Computed values

Q: What does DD-r2SCANH with spin-orbit coupling give for Cs₂ZnSF₂ in #62?
A: The calculated bandgap is 5.77 eV.